Simulation summary

compound  symmetry  method  result
CaPd2Au5  Pbam  DFT (r2SCAN)  plasma frequency 4.76 eV; rms Fermi velocity 8.05 ×10⁵ m/s; resistivity times mean free path 18.6 ×10⁻¹⁶ Ω m²; lowest plasma frequency 4.34 eV; highest plasma frequency 4.99 eV; resistivity times mean free path along best axis 16.6 ×10⁻¹⁶ Ω m²
hexagonal Zr₃Ti₂Ge₃  P6₃/mcm, hexagonal  DFT (r2SCAN)  mean interband ε2 from 800 to 2500 nm 27
Sr2CaPd2  Immm  DFT (r2SCAN)  resistivity times mean free path along worst axis 32.2 ×10⁻¹⁶ Ω m²
rhombohedral NaIn₂UBr₆  R3, rhombohedral  r2SCAN+U  volume 36.5 Å³ per atom
orthorhombic Mg₄AuSn  Pnma, orthorhombic  DFT (r2SCAN)  states at Fermi level with spin-orbit coupling 0.34 per eV per atom
monoclinic Rb₂SiOS₂  C2/m, monoclinic  r2SCAN+rVV10 shifted to the HSE06 gap  refractive index at 589 nm (along b) 1.73; refractive index at 589 nm (at 58° from c) 1.79; refractive index at 589 nm (at 18° from a) 1.91
RbAg3Se2  C2/m  DFT (r2SCAN)  bulk over shear modulus 2.66; longitudinal sound speed 2.80 km/s; transverse sound speed 1.40 km/s; mean sound speed 1.57 km/s; Debye temperature 160 K; minimum lattice thermal conductivity 0.36 W/(m K)
orthorhombic Pd₅Si  Cmcm, orthorhombic  DFT (r2SCAN)  states at the Fermi level 0.58 per eV per atom